Simulation summary

A Bi(Ge) center (next to 2 Ge, 5 Hf and 4 Mo) in Hf₅Mo₅Ge₆ (No. 150) (1 in 12) was studied in SG4 (remark: doubtful: it includes the strain energy of another functional's geometry), where its energy of substitution equals 2.6 eV.
Within r2SCAN+D3(BJ)-ATM, Cl substituting for O (4-fold site) in Na4MoN2O2 (P-1) (1 in 8) (remark: doubtful: it includes the strain energy of another functional's geometry) is found to have an energy of substitution of 2.5 eV.
A Cd(Zn) center in ZnIn₂SnAs₄ (No. 121) (1 in 4) was studied in LDA (remark: doubtful: it includes the strain energy of another functional's geometry), where its energy of substitution equals 0.3 eV.
A Zn(Ga) center in Ti₁₀Ga₆C (No. 162) (1 in 18) was studied in HSE06, where its energy of substitution equals 1.2 eV.